Computed values

PET-OMAD-S (machine-learned potential) run on Cd3Zn3SeTe5 in P2/m, monoclinic finished: mean atomic volume = 24 Å³ per atom
PBEsol run on HfWCSi in R3m, rhombohedral, under 5 GPa finished: mean atomic volume = 14 Å³ per atom
PBEsol run on Hg2NCl in P6_3/mmc, hexagonal finished: average high-frequency dielectric constant = 4.624, n∞ (orientational average) = 2.150
r2SCAN run on TiFe2Zn intermetallic in P4/mmm, tetragonal, at the lattice parameters of TiFe2Cd (remark: doubtful) finished: mean nearest-neighbor separation = 2.693 angstrom, Zn-site bond length averaged over the 14 nearest neighbours = 2.871 angstrom
PET-OMat-S (machine-learned potential) run on MoPt5 in P4/mmm finished: mean atomic volume = 16 Å³ per atom
rev-vdW-DF2 run on titanium tin telluride TiSnTe4 in Cmc2_1, orthorhombic finished: ΔHf = -0.4 eV/atom
r2SCAN run on gamma-Ti3O5, uniaxially strained by -2.4% along [100] finished: near-Fermi-level density of states (DOS, window half-width ≈ 0.4 eV) = 0.649 states/eV per atom, strain-induced change in total energy = 3.232 meV/atom, uniaxial stress (tension positive) = -3.835 GPa
mTASK run on B1 InP finished: near-Fermi-level density of states (DOS, window half-width ≈ 0.2 eV) = 0.467 states/eV per atom, mean Fermi velocity ⟨vF⟩ = 7.356 10⁵ m/s
PBEsol run on Au4Cu3 intermetallic in Immm, orthorhombic finished: bulk modulus B = 171 GPa
PET-OMat-S (machine-learned potential) run on zirconium titanium germanide Zr2TiGe6 in C222, orthorhombic finished: bulk modulus B = 107 GPa
r2SCAN run on Ca4Bi4O8IBr3 in Cm finished: hole effective mass mh* harmonically averaged over directions = 1.870 m₀
PBEsol run on calcium carbide Ca2C in Fm-3m, cubic finished: ΔHf = 0.3 eV/atom
HSE06+D3 run on C14H10Br2 in P2_1/c, monoclinic, under 1.5 GPa finished: calculated minimum direct energy gap = 4.505 eV, hole effective mass mh* harmonically averaged over directions = 4.421 m₀
r2SCAN run on PtAl4Si in P4/mmm finished: mean atomic volume = 17 Å³ per atom
LDA run on HfTa4C3N in Cm, monoclinic, uniaxially strained by +0.5% along [100] finished: near-Fermi-level density of states (DOS, window half-width ≈ 0.2 eV) = 0.431 states/eV per atom
r²SCAN+SOC run on ordered ScAs0.125P0.375Sb0.5 in I4/mmm, tetragonal finished: near-Fermi-level density of states (DOS, window half-width ≈ 0.4 eV) = 0.132 states/eV per atom